DFT results

Q: What does r2SCAN on HSE06 geometries give for vanadium (V, which isn't a vacancy) on Si's site next to a vacancy of C in 4H-SiC (P63mc) (4H polytype, charge 0, spin 1/2, on the hexagonal site of C and the hexagonal site of Si, about Cs symmetry)?
A: The total carbon spin population is -0.04 electrons, the total silicon spin population is -0.07 electrons and the total vanadium spin population is 1.11 electrons.